Calculated properties

The (11-20) surface of AlBAs2 (space group R3m) (9.3 Å film) was studied in GGA-PBE, where its surface energy σ equals 0.52 J m-2. wurtzite boron monoarsenide (space group P63mc, No. 186) was studied in r²SCAN, where its static relative permittivity equals 9.2.